Simulation summary

Calculations on orthorhombic Hf2SiGe (Pmmm, no. 47) with PET-OMAD-S (machine-learned potential) yield a volume per atom of 17.7 A^3/atom. With LDA, we obtain for InPS2Te2 (C2) (-3% biaxial strain in the (001) plane, other dimensions held) (remark: doubtful: the gap is so narrow that the bands may be crossed or inverted) a calculated band-gap energy of 0.02 eV. With LDA, we obtain for tetragonal Ba2TiNbO6 (P4/mmm, no. 123) (remark: doubtful: it includes the strain energy of another functional's geometry) an enthalpy of formation of -3.40 eV/atom. With PBE, we obtain for monoclinic In2GeSiO7 (Cm, no. 8) ((100)-plane biaxial strain: +0.75%) a maximum first-shell bond length around indium of 2.294 Å and a lattice strain Δd/d0 of the (100) planes of -0.765 %.